DFT results

tungsten(II) chloride (Cmce) by RPBE//rev-vdW-DF2 (remark: not checked against measurements) -> heat of formation at 298 K from solid tungsten and Cl2 gas at 1 bar, with harmonic phonons -0.659 eV atom⁻¹
Pd2Al (Pnma) by optB88-vdW//rev-vdW-DF2 (remark: counts from a falsely ferromagnetic state of an element) -> heat of formation at 298 K from harmonic phonons -0.824 eV atom⁻¹
zeta-niobia by optB88-vdW//rev-vdW-DF2 (remark: not checked against measurements; has imaginary modes) -> heat of formation at 298 K from solid niobium and O2 gas at 1 bar, with harmonic phonons -2.893 eV atom⁻¹
Hf2P (Pnnm) by RPBE//rev-vdW-DF2 (remark: not checked against measurements) -> ΔH_f(298 K) from Hf(s) and P(s, black), harmonic approximation -0.982 eV atom⁻¹
titanium tetrafluoride (Pnma) by RPBE//rev-vdW-DF2 (remark: not checked against measurements; has imaginary modes) -> heat of formation at 298 K from solid titanium and F2 gas at 1 bar, with harmonic phonons -3.250 eV atom⁻¹
WAl4 (Cm) by rev-vdW-DF2 -> heat of formation at 298 K from harmonic phonons -0.147 eV atom⁻¹
α-WB (I41/amd) by RPBE//rev-vdW-DF2 (remark: not checked against measurements) -> heat of formation at 298 K from harmonic phonons -0.374 eV atom⁻¹
gamma′-tetranickel nitride by RPBE//rev-vdW-DF2 (remark: not checked against measurements) -> heat of formation at 298 K from solid nickel and N2 gas at 1 bar, with harmonic phonons 0.163 eV atom⁻¹
γ2-CoZn13 by r²SCAN+rVV10//rev-vdW-DF2 (remark: not checked against measurements) -> heat of formation at 298 K from harmonic phonons -0.050 eV atom⁻¹
scandium monochloride (R-3m) by r²SCAN+rVV10//rev-vdW-DF2 (remark: not checked against measurements; open d shells are described poorly without a U; counts from a magnetic state of an element, which rev-vdW-DF2 finds nonmagnetic) -> heat of formation at 298 K from solid scandium and Cl2 gas at 1 bar, with harmonic phonons -1.734 eV atom⁻¹
α-diplatinum silicide by RPBE//rev-vdW-DF2 -> heat of formation at 298 K from harmonic phonons -0.709 eV atom⁻¹
Nb3Si2 (P4/mbm) by optB88-vdW//rev-vdW-DF2 -> heat of formation at 298 K from harmonic phonons -0.558 eV atom⁻¹
Ti5O9 (P-1) by r²SCAN+rVV10//rev-vdW-DF2 (remark: not checked against measurements; its phonons are doubtful; open d shells are described poorly without a U; a lower electronic state may exist) -> heat of formation at 298 K from solid titanium and O2 gas at 1 bar, with harmonic phonons -3.334 eV atom⁻¹
MnP-type cobalt monophosphide by r²SCAN+rVV10//rev-vdW-DF2 (remark: not checked against measurements) -> ΔH_f(298 K) from Co(s) and P(s, black), harmonic approximation -0.539 eV atom⁻¹
Ir2Al9 (P2_1/c) by RPBE//rev-vdW-DF2 -> heat of formation at 298 K from harmonic phonons -0.509 eV atom⁻¹
TaO2 (I41/a) by r²SCAN+rVV10//rev-vdW-DF2 (remark: not checked against measurements) -> heat of formation at 298 K from solid tantalum and O2 gas at 1 bar, with harmonic phonons -2.880 eV atom⁻¹